TlCuRhCl6 [C2] by r²SCAN+rVV10 => m_e* (14° from c*) 2.6 m₀, m_e* along b 6.7 m₀, effective mass m_n* for electrons 14° away from the a axis 10 m₀
ZnMnCl4 [P2/m] by r²SCAN+U+rVV10 => m_e* along b 0.54 m₀, effective mass m_n* for electrons 3° away from the a axis 0.58 m₀, m_e* (3° from c*) 1.0 m₀
KGaTi2O6 [C2/c] by r²SCAN => electron m* at 7° relative to the c axis 2.8 m₀, electron effective mass m* along a direction tilted 7° from the reciprocal axis a* 10 m₀, m_e* along b 46 m₀
Rb2Al2As2O7 [P-3m1] by r²SCAN => effective mass of conduction electrons within the a–b plane 1.1 m₀, electron m* (∥ c) 0.92 m₀
C10H9N3O2 [P-1] by r²SCAN+rVV10 => electron effective mass along a direction 29° from [110] 2.1 m₀, electron effective mass along a direction 8° from [1−10] 10 m₀
La2YSbO7 [Imma] by r²SCAN => electron m* (∥ c) 0.52 m₀, m_e* along b 0.56 m₀, effective mass of electrons along the crystallographic a axis 0.63 m₀
Co2O3 [Pbcn] by r²SCAN+U => electron m* (∥ c) 3.0 m₀, effective mass of electrons along the crystallographic a axis 3.4 m₀, m_e* along b 4.9 m₀
V2MoO8 [C2/m] by r²SCAN => electron m* (∥ c) 0.14 m₀, m_e* along b 0.16 m₀
Cs4CaMg3F12 [R-3m] by r²SCAN => effective mass of conduction electrons within the a–b plane 0.48 m₀, electron m* (∥ c) 0.44 m₀
Sr2ZnMoN4 [Pmmn] by r²SCAN => m_e* along b 0.63 m₀, effective mass of electrons along the crystallographic a axis 0.70 m₀, electron m* (∥ c) 3.3 m₀
Ba3Ca2Si2N6 [C2/c] by r²SCAN => electron m* at 25° relative to the c axis 0.49 m₀, electron effective mass m* along a direction tilted 25° from the reciprocal axis a* 0.57 m₀, m_e* along b 0.97 m₀
KAlP4O12 [C2/m] by r²SCAN => electron m* at 26° relative to the c axis 0.61 m₀, electron effective mass perpendicular to that direction 0.54 m₀
TlCrSnS4 [Pm] by r²SCAN+rVV10 => electron effective mass m* along a direction tilted 6° from the reciprocal axis a* 0.43 m₀, m_e* along b 0.54 m₀, electron m* at 6° relative to the c axis 1.5 m₀
Nd2SiO5 [P21/c] by r²SCAN => electron effective mass m* along a direction tilted 7° from the reciprocal axis a* 0.97 m₀, m_e* along b 1.6 m₀, electron m* at 7° relative to the c axis 3.2 m₀
Rb2TbDyS4 [P2/m] by r²SCAN+rVV10 => m_e* (2° from c*) 0.68 m₀, electron effective mass perpendicular to that direction 0.49 m₀
NbV2Se4 [C2/m] by r²SCAN => m_e* (12° from c*) 0.94 m₀, effective mass m_n* for electrons 12° away from the a axis 2.0 m₀, m_e* along b 4.5 m₀
C20S2F14 [C2/m] by r²SCAN+rVV10 => effective mass of electrons along the crystallographic a axis 0.95 m₀, m_e* along b 2.7 m₀
Cs3Pb2MgBr9 [P-3m1] by r²SCAN+rVV10 => effective mass of conduction electrons within the a–b plane 0.30 m₀, electron m* (∥ c) 0.63 m₀
RbP15 [P-1] by r²SCAN+rVV10 => electron effective mass along a direction 17° from [1−10] 0.63 m₀, electron effective mass along a direction 18° from [111] 1.5 m₀, electron effective mass along a direction 15° from [11−1] 1.9 m₀
K(HF)2(AsF6) [C2/m] by r²SCAN => m_e* along b 0.96 m₀, effective mass m_n* for electrons 4° away from the a axis 1.1 m₀, m_e* (4° from c*) 1.4 m₀
C8H5F [P21] by r²SCAN+rVV10 => electron m* at 18° relative to the c axis 1.9 m₀, m_e* along b 3.0 m₀, electron effective mass m* along a direction tilted 18° from the reciprocal axis a* 9.3 m₀
NaLi2CuS2 [Ibam] by r²SCAN => effective mass of electrons along the crystallographic a axis 0.41 m₀, electron m* (∥ c) 0.49 m₀, m_e* along b 0.51 m₀
Cs2RbMn3Cl9 [R-3m] by r²SCAN+U+rVV10 => effective mass of conduction electrons within the a–b plane 4.5 m₀
C10H12MnN2O8S2 [P2_1/c] by r²SCAN+rVV10 => effective mass m_n* for electrons 5° away from the a axis 5.1 m₀, m_e* along b 6.2 m₀, m_e* (5° from c*) 18 m₀